Computed values

1. Li2MnSnCl6 (R3): r2SCAN+U distance to the next valence band of its spin 0.09 eV
2. FePO$_{4}$ (iron(III) phosphate) (Pna2$_{1}$): r2SCAN+U distance to the next valence band of its spin 0.00 eV
3. LiPuSnCl6 (P-31c): r2SCAN+rVV10 distance to the next valence band of its spin 0.00 eV, distance to the valence top of the other spin 0.96 eV
4. AgCmS$_{2}$ (P2$_{1}$/c): r2SCAN meta-GGA distance to the next valence band of its spin 0.19 eV
5. PdAlCr$_{4}$S$_{8}$ (I$\bar{4}$m2): r2SCAN meta-GGA distance to the next valence band of its spin 0.00 eV
6. KCuFe(PO$_{4}$)$_{2}$ (P2$_{1}$/c): r2SCAN+U distance to the next valence band of its spin 0.00 eV
7. AgPb(CO$_{3}$)$_{2}$ (C2/c): r2SCAN meta-GGA distance to the next valence band of its spin 0.00 eV
8. Tl$_{2}$PdF$_{4}$ (I4/mmm): r2SCAN meta-GGA distance to the next valence band of its spin 0.22 eV